First-principles data

hafnium niobium nitride (HfNb5N6) in P-6m2, oxygen-on-nitrogen substitution (ON) (site 3 of 3), 16.7% O doping; PBE; density of states within about 0.4 eV of the Fermi energy: 0.291 states/eV per atom